Simulation summary

Formula & Space group & Case & Theory & Remark & Result \\
\hline
Ni$_3$Cu$_3$Al$_2$ & R3m & neutral antisite Al on the Cu sublattice (next to 4 Al, 1 Cu and 3 Ni), 32-atom cell & DFT (LDA) & - & density of states within about 0.4 eV of the Fermi level 0.500 states/eV per atom \\
Mg2Pt4AlSi3 & P-4m2 & - & DFT (r2SCAN) & - & density of states within about 0.4 eV of the Fermi level 0.383 states/eV per atom \\
Ta$_2$MoAlN$_2$ & P4/nmm & substitutional Ga impurity at the Al site, 1 in 8 & MS-PBEl & - & density of states within about 0.4 eV of the Fermi level 0.298 states/eV per atom \\
LaRh$_6$In$_5$ & Cmmm & neutral Rh vacancy (14-fold site), 36-atom cell & DFT (PBEsol) & - & density of states within about 0.4 eV of the Fermi level 0.415 states/eV per atom \\
Cu$_7$P & Fm-3m & - & DFT (PBEsol) & - & density of states within about 0.4 eV of the Fermi level 0.289 states/eV per atom \\
Fr$_2$AlSb$_2$ & C2/c & substitutional Pb impurity at the Al site, 1 in 6 & mBEEF & doubtful: the average over energy may be far from the value at the Fermi level itself, and can even change the other way & density of states within about 0.4 eV of the Fermi level 0.753 states/eV per atom \\
Pd5Au & C2/m & neutral Pd vacancy (site 3 of 3), 36-atom cell & DFT (r2SCAN) & - & density of states within about 0.4 eV of the Fermi level 1.487 states/eV per atom \\
NbPd$_2$ & Immm & substitutional Mn impurity at the Nb site, 1 in 9 & r²SCAN+rVV10 & - & density of states within about 0.4 eV of the Fermi level 0.611 states/eV per atom; spin polarisation near the Fermi level -0.33 %; net spin moment of the cell 2.949 μB; largest spin moment on one atom 4.053 μB \\
MgScCuZn & F-43m & - & DFT (r2SCAN) & - & density of states within about 0.4 eV of the Fermi level 0.473 states/eV per atom \\
Z-phase NbCrN & - & neutral Nb vacancy, 24-atom cell & AM05 & - & density of states within about 0.4 eV of the Fermi level 0.461 states/eV per atom \\
Ca$_5$InSi$_2$ & Fmmm & neutral antisite Ca on the In sublattice, 32-atom cell & hybrid DFT (HSE06) & - & density of states within about 0.4 eV of the Fermi level 0.371 states/eV per atom \\
V$_6$MnIn & Pm-3 & substitutional Ti impurity at the Mn site, 1 in 4 & HISS & - & density of states within about 0.4 eV of the Fermi level 0.711 states/eV per atom \\
Ti$_3$Te$_5$ & P-1 & neutral Te vacancy (site 3 of 5), 32-atom cell & hybrid DFT (HSE06) & - & density of states within about 0.4 eV of the Fermi level 0.515 states/eV per atom \\
Sn5Ge7 & P3 & In substituting for Sn (next to 1 Ge and 3 Sn), 1 in 15 & optB88-vdW & - & density of states within about 0.4 eV of the Fermi level 0.147 states/eV per atom \\
HgGeTe & P3m1 & neutral Ge vacancy, 27-atom cell & DFT (r2SCAN) & - & density of states within about 0.4 eV of the Fermi level 0.264 states/eV per atom \\
Ru$_2$CuAl$_3$ & P4/mmm & neutral interstitial O, 24-atom cell & DFT (r2SCAN) & doubtful & density of states within about 0.4 eV of the Fermi level 0.295 states/eV per atom \\